formula	case	functional	distance from Cr to N (the nearest N) [Å]	stretching force constant between Cr and N (the nearest N) [eV/Å²]	distance from Cr to N (the 2nd nearest N) [Å]	stretching force constant between Cr and N (the 2nd nearest N) [eV/Å²]	distance from Cr to N (the 3rd to 4th nearest N) [Å]	stretching force constant between Cr and N (the 3rd to 4th nearest N) [eV/Å²]
wurtzite GaN	Cr_Ga center, charge state 0, 3 unpaired spins	DFT (r2SCAN)	1.96	9.6	1.97	8.7	1.97	7.3